Computed values

With harmonic transition-state theory on rev-vdW-DF2, we obtain for the elementary step N₂O* → NO* + N* on CO-covered Mo(110) with 10.7 preadsorbed CO per nm² (surface cell area 1.12 nm²) (remark: this method missed its lab check on clean surfaces' barriers; the barrier may be too high, as the path starts above the reactants' lowest state) a common logarithm of the rate constant of the back reaction in s⁻¹ per site, at 300 °C and unit coverages of -4.5.

Calculations on the dissociation of adsorbed SiH₄ into adsorbed SiH₃ and H on the Co/Si-terminated CoSi₂(110) surface with harmonic transition-state theory on optB88-vdW//rev-vdW-DF2 (remark: the same calculation in rev-vdW-DF2 missed its lab check on barriers; it probably has a faster way to split; no saddle, as the path falls straight to the products; a reactant or product has no intact minimum) yield a common logarithm of the rate constant of the back reaction in s⁻¹ per site, at 300 °C and unit coverages of 7.1.

Calculations on cleavage of SiH₃Cl* into SiH₃* + Cl* on a δ-Ni₂Si(100) slab (cell axes b < a < c) terminated by Ni and pre-covered by 13.4 Si per nm² (surface cell area 1.05 nm²) with harmonic transition-state theory on rev-vdW-DF2 (remark: this method missed its lab check on clean surfaces' barriers; the surface itself rearranges) yield a common logarithm of the rate constant of the back reaction in s⁻¹ per site, at 300 °C and unit coverages of -3.8.

With harmonic transition-state theory on optB88-vdW//rev-vdW-DF2, we obtain for the reaction Al(N(CH3)2)3Cl* → Al(N(CH3)2)3* + Cl* on Al/Cu-terminated θ-CuAl2(101) (remark: the same calculation in rev-vdW-DF2 missed its lab check on barriers) a common logarithm of the rate constant of the back reaction in s⁻¹ per site, at 300 °C and unit coverages of 4.6.

Calculations on the reaction Al(CH3)3* → Al(CH3)2* + CH3* on Al-terminated Al3Ta(110) precovered with 3.6 N(CH3)2 per nm² (1.4 nm² cell) with harmonic transition-state theory on rev-vdW-DF2 (remark: this method missed its lab check on clean surfaces' barriers; the layer rearranges into a higher form than its reference, and a lower one may exist; the saddle has no imaginary mode on a rigid slab; the barrier may be too low, as DFT didn't follow the whole path; the saddle is mainly another motion than the bond's breaking) yield a common logarithm of the rate constant of the back reaction in s⁻¹ per site, at 300 °C and unit coverages of 4.2.

Calculations on the reaction Ti(N(CH3)2)3(Cp)* + H* → Ti(N(CH3)2)2(Cp)* + HN(CH3)2* on Si/Ti-terminated C54-TiSi2(131) (axes a < b < c) with harmonic transition-state theory on RPBE//rev-vdW-DF2 (remark: only an estimate, as no saddle converged) yield a common logarithm of the rate constant of the back reaction in s⁻¹ per site, at 300 °C and unit coverages of -15.0.

Calculations on the reaction Me-amd* → CH3NC(CH3)NCH2* + H* on Ru(10-15) precovered with 23.6 B per nm² (1.35 nm² cell, Me-amd: N,N'-dimethylacetamidinate) with harmonic transition-state theory on r²SCAN+rVV10//rev-vdW-DF2 (remark: the same calculation in rev-vdW-DF2 missed its lab check on clean surfaces' barriers; the surface itself rearranges; the barrier may be far too high, as the path may not begin at the reactant's lowest pose; the search may have missed a lower arrangement of the layer; the barrier may be too low, as DFT didn't follow the whole path) yield a common logarithm of the rate constant of the back reaction in s⁻¹ per site, at 300 °C and unit coverages of -4.7.

With harmonic transition-state theory on optB88-vdW//rev-vdW-DF2, we obtain for the dissociation of N(CH₃)₂* into CH₃NCH₂* and H* on the Si-terminated NbSi₂(101̄2) surface precovered with 13.7 Si atoms/nm² (surface cell area 1.53 nm²) (remark: the same calculation in rev-vdW-DF2 missed its lab check on clean surfaces' barriers; the surface itself rearranges; the layer rearranges into a lower form than its reference; the layer has a lower arrangement that the search missed) a common logarithm of the rate constant of the back reaction in s⁻¹ per site, at 300 °C and unit coverages of 3.6.

Calculations on the reaction Al(C2H5)3Cl* + TiCpCl2* → Ti(C2H5)CpCl2* + Al(C2H5)2Cl* on Al-terminated Al3Ti(110) with harmonic transition-state theory on r²SCAN+rVV10//rev-vdW-DF2 (remark: the same calculation in rev-vdW-DF2 missed its lab check on barriers; a bond is so stretched that an adsorbate may be little more than its pieces; may include the slab's own magnetism; only an estimate, as no saddle converged) yield a common logarithm of the rate constant of the back reaction in s⁻¹ per site, at 300 °C and unit coverages of 0.2.

Calculations on the reaction Al(N(CH3)2)2(Cp)* → Al(N(CH3)2)2* + (Cp)* on Al-terminated Ni2Al3(10-11) with harmonic transition-state theory on rev-vdW-DF2 (remark: this method missed its lab check on barriers) yield a common logarithm of the rate constant of the back reaction in s⁻¹ per site, at 300 °C and unit coverages of 4.5 and a log10 of the reactive sticking coefficient at 300 °C of 0.0.

Calculations on the dissociation of MoCl₅* into MoCl₄* and Cl* on the Si-terminated Mo₃Si(110) surface precovered with 8.9 Si atoms/nm² (surface cell area 1.35 nm²) with harmonic transition-state theory on rev-vdW-DF2 (remark: this method missed its lab check on clean surfaces' barriers; further bonds break past the saddle) yield a common logarithm of the rate constant of the back reaction in s⁻¹ per site, at 300 °C and unit coverages of 4.9 and a log10 of the reactive sticking coefficient at 300 °C of 0.0.

With harmonic transition-state theory on rev-vdW-DF2, we obtain for the reaction NH* → H* + N* on Al/Co-terminated CoAl(110) precovered with 6.6 Al(CH3) per nm² (surface cell area 0.91 nm²) (remark: this method missed its lab check on clean surfaces' barriers; the barrier may be too high, as the path starts above the reactants' lowest state; the layer rearranges into a higher form than its reference, and a lower one may exist) a common logarithm of the rate constant of the back reaction in s⁻¹ per site, at 300 °C and unit coverages of 0.2.

Calculations on the reaction SiH2I2* → SiH2I* + I* on Si-terminated PtSi(011) (axes b < a < c) precovered with 4.4 PF3 per nm² (surface cell area 1.58 nm²) with harmonic transition-state theory on optB88-vdW//rev-vdW-DF2 (remark: the same calculation in rev-vdW-DF2 missed its lab check on clean surfaces' barriers; the layer rearranges into a lower form than its reference; an adsorbed state may be short-lived; the surface itself rearranges; the layer rearranges into a higher form than its reference, and a lower one may exist; the layer has a lower arrangement that the search missed; the search may have missed a lower arrangement of the layer) yield a common logarithm of the rate constant of the back reaction in s⁻¹ per site, at 300 °C and unit coverages of 1.1.

Calculations on the step *Co(acac)3 → *Co(CH₃C(O)CHC(CH₂)O)(acac)2 + *H on the (0001) facet of cobalt (acac: acetylacetonate) with harmonic transition-state theory on RPBE//rev-vdW-DF2 (remark: close to its periodic image, so may depend on the cell's size; the barrier may be far too high, as the path may not begin at the reactant's lowest pose; it probably has a faster way to split) yield a common logarithm of the rate constant of the back reaction in s⁻¹ per site, at 300 °C and unit coverages of 4.3 and a log10 of the reactive sticking coefficient at 300 °C of -31.9.

Calculations on RhCl(CO)₂* + AlH₂* → Rh(CO)₂* + AlH₂Cl* on Rh(111) with harmonic transition-state theory on RPBE//rev-vdW-DF2 (remark: a bond is so stretched that an adsorbate may be little more than its pieces; a ligand is bound by another atom than usual; the barrier may be far too high, as the path may not begin at the reactant's lowest pose; only an estimate, as no saddle converged; further bonds break past the saddle) yield a common logarithm of the rate constant of the back reaction in s⁻¹ per site, at 300 °C and unit coverages of -1.6.

With harmonic transition-state theory on rev-vdW-DF2, we obtain for the reaction Ni(tmeda)Cl2* → Ni(CH3N(CH2)CH2CH2N(CH3)CH3)Cl2* + H* on Al/Ni-terminated NiAl(110) (tmeda: tetramethylethylenediamine) (remark: this method missed its lab check on barriers; the barrier may be too low, as DFT didn't follow the whole path) a common logarithm of the rate constant of the back reaction in s⁻¹ per site, at 300 °C and unit coverages of -2.1.

With harmonic transition-state theory on r²SCAN+rVV10//rev-vdW-DF2, we obtain for the reaction Ir(C2H4)2(Cp)* → Ir(C2H4)2* + (Cp)* on Ir(100) (remark: the same calculation in rev-vdW-DF2 missed its lab check on barriers; a bond is so stretched that an adsorbate may be little more than its pieces; DFT didn't follow the whole path) a common logarithm of the rate constant of the back reaction in s⁻¹ per site, at 300 °C and unit coverages of -28.1.

Calculations on the reaction SiH2I2* → SiH2I* + I* on Ni/Si-terminated NiSi(111) precovered with 5.2 I per nm² (1.16 nm² cell) with harmonic transition-state theory on RPBE//rev-vdW-DF2 (remark: the layer rearranges into a higher form than its reference, and a lower one may exist; an adsorbed state may be short-lived; the surface itself rearranges) yield a common logarithm of the rate constant of the back reaction in s⁻¹ per site, at 300 °C and unit coverages of 4.8.

Calculations on Al(CH₃)₃F* + RuF₄* -> Al(CH₃)₂F* + Ru(CH₃)F₄* on Al/Ru-terminated RuAl (110) with harmonic transition-state theory on rev-vdW-DF2 (remark: this method missed its lab check on barriers; the path may not begin at the reactant's pose; further bonds break past the saddle) yield a common logarithm of the rate constant of the back reaction in s⁻¹ per site, at 300 °C and unit coverages of -0.8.

With harmonic transition-state theory on RPBE//rev-vdW-DF2, we obtain for the reaction SiCl* → Cl* + Si* on Si-terminated tetragonal WSi2(112) precovered with 14.5 Si per nm² (1.24 nm² cell) (remark: the surface itself rearranges; the search may have missed a lower arrangement of the layer) a common logarithm of the rate constant of the back reaction in s⁻¹ per site, at 300 °C and unit coverages of 1.5.

Calculations on the Si₂H₆* + Cl* -> SiH₃SiH₂* + HCl* step on the Si-terminated Mo₅Si₃(110) slab with harmonic transition-state theory on RPBE//rev-vdW-DF2 (remark: only an estimate, as no saddle converged; a reactant or product has no intact minimum) yield a common logarithm of the rate constant of the back reaction in s⁻¹ per site, at 300 °C and unit coverages of 8.3.

Calculations on the reaction RhCp(CO)2* → Rh(cyclo[CCHCHCHCH])(CO)2* + H* on Al/Rh-terminated RhAl(110) with harmonic transition-state theory on RPBE//rev-vdW-DF2 (remark: an adsorbate's ring lies on the surface, and has nearly left its metal) yield a common logarithm of the rate constant of the back reaction in s⁻¹ per site, at 300 °C and unit coverages of 7.2.

With harmonic transition-state theory on optB88-vdW//rev-vdW-DF2, we obtain for the reaction Ru(chd)(CO)3* → Ru(cyclo[CH2CHCHCHCHCH])(CO)3* + H* on Ru/Si-terminated CsCl-type RuSi(110) (chd: 1,3-cyclohexadiene) (remark: the same calculation in rev-vdW-DF2 missed its lab check on barriers; an adsorbate's ring lies on the surface, and has nearly left its metal; the barrier may be too low, as DFT didn't follow the whole path; the barrier may be far too high, as the path may not begin at the reactant's lowest pose) a common logarithm of the rate constant of the back reaction in s⁻¹ per site, at 300 °C and unit coverages of -1.9.

With harmonic transition-state theory on r²SCAN+rVV10//rev-vdW-DF2, we obtain for the reaction SiH3Cl* → SiH2Cl* + H* on Si-terminated MnP-type RhSi(011) (axes b < a < c) precovered with 4.4 CH2CHCH2 per nm² (surface cell area 1.58 nm²) (remark: the same calculation in rev-vdW-DF2 missed its lab check on clean surfaces' barriers; the layer rearranges into a higher form than its reference, and a lower one may exist; DFT didn't follow the whole path) a common logarithm of the rate constant of the back reaction in s⁻¹ per site, at 300 °C and unit coverages of -1.2 and a log10(reaction probability per collision from the gas) at 300 °C, site blocking by the layer ignored of -7.4.